| Compound | Space group | Case | Functional | Remark | Result |
|---|---|---|---|---|---|
| SiH$_{3}$F_ad → SiH$_{3}$_ad + F_ad on IrSi (011) (Si-terminated, axes b < a < c) | - | - | RPBE//rev-vdW-DF2 | not checked against measurements | reaction energy at infinite separation of the adsorbed species -1.50 eV |
| a Si dangling bond (backed by three N) with P in place of the Si near the interface of SiO2 on Si3N4 | - | 2.0 Å into the amorphous Si3N4 from interface 1 | HISS | one site in one model; not checked against measurements | passivation reaction energy (negative if exothermic) exchanging atoms with black P and Si (Fermi level at mid-gap of amorphous Si3N4) -0.04 eV |
| surface step MoF* + H* → Mo* + HF* on a Mo(321) surface | - | - | RPBE//rev-vdW-DF2 | - | reaction barrier referenced to the separately adsorbed reactants 2.30 eV |
| ionizing collision of an electron with a free CF$_{3}$CHF molecule producing C$_{2}$HF$_{3}$ + F⁺ + 2e | - | parent molecule: 1,2,2,2-tetrafluoroethyl radical | B2GP-PLYP-D3(BJ)//ωB97X-D3(BJ) | not checked against measurements | 0 K thermochemical limit for the reaction 20.23 eV |
| gaseous BCl2(OiPr) | - | name: dichloro(isopropoxy)borane | ωB97M-V//ωB97X-D3(BJ) | not checked against measurements | vertical ionization energy 11.15 eV; adiabatic IE 10.37 eV |
| InGaZnO$_{4}$ with an amorphous structure | - | O atom (bonded to 3 In and 1 Ga; 3.10 Å from the defect) at interstitial H (charge -1; as H on metal; nearest metals Ga at 1.8 Å, In at 2.0 Å, Ga at 2.9 Å, In at 2.9 Å and In at 3.0 Å) | DFT (r2SCAN) | not checked against measurements; a learned potential made the glass; usually not the lowest form at this charge; without the cell's charged background, about 0.2 eV higher per unit of positive charge; with the core hole its sign may differ | initial-state O 1s core-level binding energy shift relative to the O average in the defect-free film 0.10 eV; initial-state oxygen 1s core-electron binding energy minus that of the same atom without the defect -0.13 eV |
| amorphous SiO2 with 4.1 OH per nm², carrying the product of Ru(chd)(CO)3 → Ru(chd)(CO)2* + CO | - | reaction Ru(chd)(CO)2* + H2 → Ru(chd)(CO)(H2)* + CO (with the co-reactant's H-H bond parted), cell footprint 1.45 nm² | r²SCAN+rVV10 | one patch of a glass that a learned potential made; the precursor's own reaction is doubtful; the slab has a lower form | partial charge of the reacting Ru atom at the transition state from Bader analysis 0.74 e; partial charge of the reacting C atom at the transition state from Bader analysis 1.13 e |
| amorphous In-Ga-Zn oxide (In:Ga:Zn = 4:2:3) | - | Ga atom (neighbours O at 1.87, 1.89, 1.93 and 1.94 Å; H at 1.81 Å; nearest metal In at 3.02 Å; 1.81 Å from the defect) at interstitial H (charge -1; as H on metal; nearest metals Ga at 1.8 Å, In at 1.8 Å, Zn at 2.5 Å, In at 2.8 Å and Ga at 2.8 Å) | LAK on r²SCAN geometries | such values missed their lab check; a learned potential made the glass; usually not the lowest form at this charge | NQCC C_Q for Ga-71 -12.1 MHz; η (EFG) 0.39 |
| Ru | P63/mmc | under a constant hydrostatic pressure of 4 GPa, in tension along [0001], other stresses relaxed, stress and strain counted from the hydrostatic state | DFT (r2SCAN) | - | transverse strain along [2$\bar{1}$$\bar{1}$0] at 1% tensile strain -0.2 %; transverse strain along [2$\bar{1}$$\bar{1}$0] at 2.5% tensile strain -0.6 %; transverse strain along [2$\bar{1}$$\bar{1}$0] at 5% tensile strain -1.0 %; transverse strain along [2$\bar{1}$$\bar{1}$0] at 7.5% tensile strain -1.4 % |
| a-In–Ga–Zn–O with cation ratio In:Ga:Zn = 1:1:2 | - | O atom (neighbours Ga at 1.86 Å (which has 4 O), Zn at 1.97 Å (4 O), In at 2.04 Å (5 O); 3.13 Å from the defect) at an O vacancy (charge 0; the missing O was bonded to 1 In and 2 Ga; nearest metals Ga at 1.5 Å, Ga at 1.6 Å, In at 2.3 Å, Zn at 3.1 Å and Ga at 3.4 Å) | LAK on r²SCAN geometries | such values missed their lab check; a learned potential made the glass | C_Q(¹⁷O) 5.21 MHz; η (EFG) 0.39 |
| β-Si$_{3}$N$_{4}$(10$\bar{1}$0) with NH$_{2}$ and NH coverages of 4.5 and 4.5 nm⁻² | - | etch step (*N)3Si(NH2) + HF(g) → (*N)2SiF(NH2) + *NH (HF breaking the Si-N back bond, with a neighbouring group of the surface as the proton's relay), computational cell spanning 1.32 nm² in the surface plane | rev-vdW-DF2//r²SCAN+rVV10 | r2SCAN+rVV10 missed its lab check on barriers | E$_{act}$ (adsorbed reactants → TS) 1.89 eV; transition state energy E$_{TS}$ referenced to the free reactants 1.03 eV; back-reaction barrier 1.40 eV |
| gaseous In(AsH3) | - | name: (arsine)indium | ωB97M-V without VV10//ωB97X-D3(BJ) | - | μ 1.60 D |
| reaction CoCp(CO)2* → CoCp(CO)* + CO* on Co/Si-terminated CoSi(100) | - | - | harmonic transition-state theory on rev-vdW-DF2 | this method missed its lab check on barriers | log10 of the forward rate constant in s⁻¹ at 200 °C 10.6; log10 of the forward rate constant in s⁻¹ at 300 °C 10.9; log10 of the forward rate constant in s⁻¹ at 400 °C 11.2; log10 of the site-normalized backward rate constant in s⁻¹ at unit coverages, 300 °C -0.5; reactive sticking coefficient at 300 °C (log10) 0.0 |
| interstitial H atom in the vicinity of the a-ZrO$_{2}$/a-Al$_{2}$O$_{3}$ interface | - | distance to interface 1 = 0.6 Å, in a-Al$_{2}$O$_{3}$, CN(O) = 1 at q = +1, CN(Al) = 1 and CN(Zr) = 1 at q = -1 | hybrid DFT (HSE06) | one site in one model; this method missed its lab check | thermodynamic transition level ε(+1/-1) relative to the valence band maximum of amorphous ZrO$_{2}$ 3.80 eV; trap level (+1/-1) below E$_{C}$ of a-ZrO$_{2}$ 1.27 eV; thermodynamic transition level ε(+1/-1) relative to the valence band maximum of amorphous Al$_{2}$O$_{3}$ 3.82 eV; trap level (+1/-1) below E$_{C}$ of a-Al$_{2}$O$_{3}$ 1.61 eV |
| HfO2 | Pca21 | interstitial Al, in the lowest form on its migration path | DFT-PBEsol | not checked against measurements | algebraically smallest eigenvalue of P$_{ij}$, the elastic dipole tensor, in the +1 charge state with E$_{F}$ at the valence-band edge (positive if the crystal expands) 9.3 eV; median eigenvalue of P$_{ij}$ for q = +1 and E$_{F}$ = E$_{v}$ (positive = lattice expansion) 12.3 eV; highest elastic dipole principal value for the defect with charge +1, Fermi level at the top of the valence band (expansion positive) 21.8 eV |
| bare, unpassivated (110) NiAl | - | F atom (in CF; bonded to C) of reacted CF2 (split into CF (on Al and Ni) and F (on Al)), adsorbate coverage of 1.08 per nm² | PBEsol ΔSCF on r²SCAN+rVV10 geometries | not checked against measurements; other products may be lower | chemical shift of the fluorine 1s binding energy relative to fluorine bonded to carbon in CF$_{2}$ vapour, corrected by adding the work function of the adsorbate-free surface -5.75 eV |